DFT results

Q: What does DFT (PBEsol) give for Ti3WZn2 (P4/mmm)?
A: The basal-plane ρλ is 9.798 10⁻¹⁶ Ω m², the ρλ figure of merit for c-axis transport is 26.24 10⁻¹⁶ Ω m², the Poisson's ratio (Voigt–Reuss–Hill average) is 0.312, the isotropic aggregate V_P is 5.173 km/s, the aggregate shear-wave velocity V_S is 2.702 km/s and the Debye temperature from elastic wave velocities is 362.8 K.

Task: estimate the r2SCAN meta-GGA result for As3BGa4Sb2 (R3m, no. 160).
Answer: enthalpy of formation -0.09 eV per atom

Task: estimate the r2SCAN meta-GGA result for SrCu2O2 (I41/amd) (+1% biaxial strain in the (001) plane).
Answer: average volume per atom 14.8 Å³/atom

Q: What does PBE0+SOC give for Cd3Zn2S4Se (R3m) (-1.5% uniaxial strain along [11-20], other dimensions held)?
A: The calculated bandgap is 2.27 eV.

Q: What does DFT (PBEsol) give for CuNbO6V (P1, no. 1)?
A: The magnetic moment per atom is 0.11 μ_B/atom.

Task: estimate the r2SCAN meta-GGA result for CrTi2 (Cmcm, no. 63) (uniaxial strain ∥ [010]: -2.4%).
Answer: softest optical mode frequency at q = 0 (negative if unstable) 106.5 cm^-1

Task: estimate the optB86b-vdW result for Cu4La4O4SSe3 (P4mm, no. 99) (remark: doubtful: it includes the strain energy of another functional's geometry).
Answer: enthalpy of formation -2.16 eV per atom

Task: estimate the r2SCAN meta-GGA result for H4PbNCl3 (R3) (+3.38% shear strain between [1-100] and [0001]).
Answer: strain energy 0.738 meV/atom and shear stress τ 0.355 GPa

Q: What does AM05 give for MgLa2GaN (P4/mmm)?
A: The softest optical mode frequency at q = 0 (negative if unstable) is 56.03 cm^-1.

Task: estimate the DFT (PBEsol) result for Be2MgS2Se (Cc, no. 9) (+2.4% [001] uniaxial strain, lateral dimensions fixed).
Answer: softest optical mode frequency at q = 0 (negative if unstable) 88.76 cm^-1

Q: What does HSE06+D3(BJ) give for ordered In0.25Al0.75S (P6_3mc, no. 186)?
A: The enthalpy of formation is -0.94 eV per atom.

Task: estimate the DFT (PBEsol) result for Al2GaInN4 (P-42m, no. 111).
Answer: average volume per atom 11.8 Å³/atom